DFT results

Within mBJ, monoclinic Si₃Ge₃N₈ in Pm, #6 (+1% isotropic strain within the (001) plane) is found to have a directional harmonic mean hole mass ⟨1/mh*⟩⁻¹ of 1.488 m0.
Within mBJ, beta-Si₃N₄ in P6₃/m, #176 is found to have a directional harmonic mean hole mass ⟨1/mh*⟩⁻¹ of 1.320 m0.